Calculated properties

SiO2 on Si(001) (model 2), Si atom (bonded to 2 O at 1.59 to 1.61 Å, 1 Cl at 2.10 Å and 1 Si at 2.38 Å; bonded to the added Cl; 0.6 Å into the Si from the interface) at a regular Si-Si bond with added H and Cl (charge 0; 1.0 Å into the Si from the interface) in a stack
functional: HSE
remark: one small model of the interface
q_Si (IAO, ground state): 1.27 e

HfO$_{2}$/SiO$_{2}$ gate stack on Si(110), Si atom (bonded to 1 H at 1.50 Å and 3 Si at 2.37 to 2.38 Å; 5.0 Å from the defect's centre; 0.6 Å into the Si from the Si/SiO2 interface at the channel's lower face) at interstitial H (charge +1; 1.5 Å into the amorphous SiO2 from the SiO2/HfO2 interface nearest the channel's lower face) in a stack
functional: HSE
remark: one small model of the interface
q_Si (IAO, ground state): 0.01 e